First-principles data

* orthorhombic Au4BaCaSi4 (space group Cmmm): optB88-vdW calculated bandgap energy 0.00 eV
* La2Ni3Ge (space group P-6m2), +0.5% biaxial strain in the (0001) plane: PBEsol calculated bandgap energy 0.00 eV